Computed values

Task: estimate the r2SCAN+rVV10 result for rhombohedral Cl6PaSr (R-3).
Answer: ΔHf -2.5 eV per atom

Task: estimate the r2SCAN+rVV10 result for tetragonal CaK2MgSb2 (P-4m2).
Answer: ΔHf -0.9 eV per atom

Task: estimate the r2SCAN result for monoclinic FMoNaO3 (P2_1/m).
Answer: ΔHf -2.4 eV per atom

Q: What does r2SCAN give for Sr2Au6Zn3 (R-3c)?
A: The ΔHf is -0.6 eV per atom.

Task: estimate the r2SCAN result for tetragonal Pt3Ru (P4/mmm).
Answer: ΔHf 0.0 eV per atom

Task: estimate the r2SCAN result for rhombohedral Co3Y (R-3m).
Answer: ΔHf -0.1 eV per atom

Q: What does r2SCAN give for orthorhombic MgNiSc (Cmcm)?
A: The ΔHf is -0.3 eV per atom.

Q: What does r2SCAN give for orthorhombic Sn13Y5 (Immm)?
A: The ΔHf is -0.5 eV per atom.

Task: estimate the r2SCAN result for Sc6SbAs2P3 (C2/m).
Answer: ΔHf -1.5 eV per atom

Q: What does r2SCAN+rVV10 give for HfGeCl6 (P-31c)?
A: The ΔHf is -1.7 eV per atom.

Q: What does r2SCAN+rVV10 give for monoclinic Br4I2PdTl2 (C2/m)?
A: The ΔHf is -0.6 eV per atom.

Task: estimate the r2SCAN result for Gd2HgO4 (C2/m).
Answer: ΔHf -2.8 eV per atom

Task: estimate the r2SCAN+rVV10 result for rhombohedral Ag2Cl6NaY (R3).
Answer: ΔHf -1.8 eV per atom

Q: What does r2SCAN give for tetragonal Mn2S4Zr (P4_122)?
A: The ΔHf is -1.4 eV per atom.

Task: estimate the r2SCAN+rVV10 result for NaBiMgCl6 (P-31c).
Answer: ΔHf -1.8 eV per atom

Q: What does r2SCAN give for triclinic Cr2O7Tl2 (P-1)?
A: The ΔHf is -1.6 eV per atom.

Task: estimate the r2SCAN result for monoclinic Co2Ti4Zn5 (P2/m).
Answer: ΔHf -0.2 eV per atom

Q: What does r2SCAN give for cubic BNb2Ru6 (Fm-3m)?
A: The ΔHf is -0.3 eV per atom.

Q: What does r2SCAN+rVV10 give for As2O2Cl6 (P21/c)?
A: The ΔHf is -0.8 eV per atom.

Q: What does r2SCAN give for triclinic DyNaP2S6 (P-1)?
A: The ΔHf is -1.1 eV per atom.

Q: What does r2SCAN give for orthorhombic Mg2Rh3Y3Zn (Amm2)?
A: The ΔHf is -0.7 eV per atom.

Q: What does r2SCAN give for orthorhombic F6HHgNa2 (Pnnm)?
A: The ΔHf is -2.1 eV per atom.

Q: What does r2SCAN give for monoclinic LaH(CN2) (P2_1/m)?
A: The ΔHf is -0.9 eV per atom.

Task: estimate the r2SCAN result for NaZn(BH4)3 (P21/c).
Answer: ΔHf -0.2 eV per atom